crystal, space group, case, functional, remark, result
In₂GaAlO₆, Cm, -, DFT-r2SCAN, doubtful, orientationally averaged effective hole mass (harmonic average) 3.474 mₑ
Ge3Si3N8, R3, -, PET-OMat-S (machine-learned potential), -, ΔEf -0.54 eV per atom
PtSiCSn, R3m, on the lattice of PbSiCSn, DFT-PBE, -, mean magnitude of the group velocity on the Fermi surface 6.073 10⁵ m/s
Ag2CuSn, Pmm2, +0.5% uniaxial strain along [001], DFT-r2SCAN, -, volume 17.4 Å^3/atom